First-principles data

According to DFT (PBEsol), Zr4AlN2 in Cmcm has a ΔE_f of -1.28 eV/atom.
According to DFT (r2SCAN), Zn₄SSe₂Te in Amm2 has a lattice parameter a of 4.042 Å, a b of 8.087 Å and a lattice parameter c of 11.42 Å.
At the HSEsol level, a neutral Vac_Ir center in Ba₂IrPtGe in P4/nmm (supercell of 30 atoms) shows a D(E) averaged from about 0.4 eV below to about 0.4 eV above E_F of 0.338 states/eV per atom.
According to r²SCAN+D3(BJ), a 2D form of Ca₂SCl₂ in R-3m (number of layers: 1) has a computed bandgap energy of 4.19 eV.
According to DFT (r2SCAN), CuGaSnSe₄ in I-4 has a lattice parameter a of 5.611 Å and a lattice parameter c of 11.19 Å.
According to hybrid DFT (HSE06), a neutral Vac_Ba center (site 2 of 2) in Ba₂NiGe in R3m (28 atoms per supercell, pure elements as reference) (remark: doubtful: it includes the strain energy of another functional's geometry) has a formation energy E_f of 2.31 eV.
At the DFT (PBEsol) level, an Al_Zn center (next to 8 Ca) in Ca₆AuZn₅ in C2/m (1 in every 15 substituted) shows a lattice parameter a of 5.108 Å, a b of 15.33 Å, a lattice parameter c of 7.196 Å, an average of the 8 shortest interatomic distances from the doping site of 3.161 Å and a relative change in volume per atom of 0.308 %.
According to HSEsol, a (10-10)-oriented slab of Hf₆AgSb₂ (≈13-Å-thick layer, indices in the ordered crystal's lattice basis) has a D(E) averaged from about 0.2 eV below to about 0.2 eV above E_F of 0.613 states/eV per atom.
According to DFT (r2SCAN), a neutral Pd-on-Mg antisite in Mg2PdGa8 in P4/mmm (33-atom cell) has a mean outward relaxation of the nearest neighbours around the defect of -0.016 Å and a maximum change in position of a host atom of 0.203 Å.
At the hybrid DFT (HSE06) level, a (111)-oriented IrRh₃ surface in Pm-3m (6.6 Å slab) shows an E_vac − E_F of 5.00 eV.
At the PET-OMAD-S (machine-learned potential) level, Ta3W5 in R32 shows a transverse sound velocity v_t of the polycrystalline aggregate of 2.410 km/s and an elastic-constant Debye temperature T_D of 314.8 K.
At the DFT (r2SCAN) level, HfW₂TiO₈ in Imm2 shows a lattice parameter a of 6.758 Å, a b of 6.787 Å, a lattice parameter c of 5.953 Å, a calculated density of 8.782 g/cc, an average nearest-neighbor distance ⟨d_NN⟩ of 1.959 Å and a separation of the closest pair of atoms of 1.923 Å.
According to DFT (PBEsol), a (001)-oriented Mo₂RuTe₄ surface in P-1 (14.1 Å slab) has an ionisation energy of 4.73 eV.
According to M06-SX, Mg₃Ga in Cmcm has a computed bandgap energy of 0.00 eV.
According to HSE12s, Sc₂PbZrO₆ in R3 has a computed largest gap near E_F of 4.424 eV and a computed energy gap between occupied and unoccupied states of 4.424 eV.
According to DFT (PBEsol), a (001)-oriented Ba₄TeI₄ surface in C2/m (10.3 Å slab) has a γ_surf of 0.14 J/m^2.